Formula; Symmetry; Functional; Energy separation between the two highest valence bands [eV]
monoclinic SrPtBr₆; C2/c; r2SCAN+rVV10; 0.03